Computed values

| Compound | Symmetry | Theory | Remark | Formation energy [eV/atom] |
|---|---|---|---|---|
| MnPd5 | C2/m | BLYP | not the ground state; doubtful: it includes the strain energy of another functional's geometry | -0.1 |
| Mg3SiS | Imma | vdW-DF2 | - | -0.6 |
| La2CoIr3 | R-3m | r2SCAN | - | -0.6 |
| Co2NiCu | P3m1 | r2SCAN | - | 0.0 |